DFT results

Formula	Symmetry	System	Theory	net unpaired spin on all nitrogen atoms combined [electrons]	net unpaired spin on all oxygen atoms combined [electrons]	net unpaired spin on all titanium atoms combined [electrons]	net unpaired spin on all zirconium atoms combined [electrons]
monoclinic ZrO2	P21/c	N on O's site next to Ti on Zr's site, charge +2, spin 1/2, on the O site with 3 Zr at a mean 2.09 Å, about C1 symmetry	hybrid DFT (HSE06)	0.79	0.23	-0.04	0.02